Task: estimate the HSE06 on r²SCAN geometries result for a Ga atom (neighbours O at 1.80, 1.85, 1.88 and 1.97 Å; nearest metal Zn at 2.94 Å; 4.08 Å from the defect) at an O vacancy (charge +1; the missing O was bonded to 2 In, 1 Ga and 1 Zn; nearest metals Ga at 1.8 Å, Zn at 2.3 Å, In at 2.4 Å, In at 3.1 Å and Ga at 3.7 Å) in low-density a-InGaZnO4 (ρ = 5.24 g/cm³) (remark: a learned potential made the glass; this form is never the stable one in HSE06).
Answer: spin-up minus spin-down s-electron count in the atomic PAW sphere 0.004 electrons, p-projected spin density integrated over the atomic PAW sphere 0.006 electrons and spin-up minus spin-down d occupation in the atom's PAW sphere 0.002 electrons